Computed values

* Nb2N (No. 162), V_Nb migration, self-diffusion, chemical potentials bounded by the elemental phases or spontaneous vacancy formation, competing compounds not considered: r2SCAN meta-GGA (remark: this method missed its lab check; diffusion in real samples may be far faster) Nb-rich activation energy for diffusion via equilibrium vacancies 6.05 eV, N-rich activation energy for diffusion via equilibrium vacancies 4.48 eV
* interstitial H at the coincidence interface of Si-terminated CoSi2(111) with two sheets of graphene, most stable interstitial site, one solute atom per 1.10 nm², matched at 3:7 surface cells, rotated by 10.9°, graphene strained by 0.1% and 0.1%: r2SCAN+rVV10 (remark: not checked against measurements; an idealized interface, with no sites tried inside the graphene) energy of the segregated solute minus that of the solute at an interstitial site in bulk CoSi2 -1.40 eV
* gas-phase dissociative electron attachment e⁻ + ZnMeBr → ZnBr + CH3⁻: ωB97M-V//ωB97X-D3(BJ) (remark: not checked against measurements) thermodynamic threshold energy at 0 K 3.11 eV
* the gas-phase dissociation MoMe3 → MoMe2 + CH3: PBE0-D3(BJ)//ωB97X-D3(BJ) (remark: not checked against measurements) ΔE_diss(0 K) 2.45 eV
* cleavage of the CF3–CH3 bond in gas-phase CH3CF3, parent molecule: 1,1,1-trifluoroethane: ωB97M-V//ωB97X-D3(BJ) (remark: not checked against measurements) ΔE_diss(0 K) 4.43 eV
* clean TiN(100) surface, MoCl5 adsorbed on a full inhibitor layer of butanal (bound by butanal → C4H7O* + ½ H2; 5.6 per nm²), slab cell with a surface area of 1.78 nm²: r2SCAN+rVV10 (remark: not checked against measurements; the adsorbed precursor is ionized, so this holds only at about one per cell) molecular adsorption energy, E(surface + molecule) − E(surface) − E(molecule) -1.50 eV
* Zn/Ta co-substituted GaN in the layered hexagonal phase, kept flat, with cation-site fractions of 4.17% and 2.08%, respectively, 0 GPa, Ga45Zn2TaN48 quasirandom supercell, single configuration: r2SCAN meta-GGA (remark: not checked against measurements) relative energy with respect to the wurtzite phase 449.3 meV per formula unit
* CrB-type HfPt, crystal structure from r2SCAN, cell edges a, c, b in order of increasing length: HSE06 + Boltzmann transport with a constant mean free path (remark: not checked against measurements; the lattice has imaginary phonons at 295 K in one or more functionals) orbital contribution to the transverse MR ratio (3-axis avg., B·λ = 100 T·nm) 1.2 %, orbital contribution to the transverse MR ratio (3-axis avg., B·λ = 1000 T·nm) 37 %, longitudinal Lorentz-force magnetoresistance Δρ/ρ0 (three-axis mean, B × mean free path = 100 T nm) 0.64 %, longitudinal Lorentz-force magnetoresistance Δρ/ρ0 (three-axis mean, B × mean free path = 1000 T nm) 15 %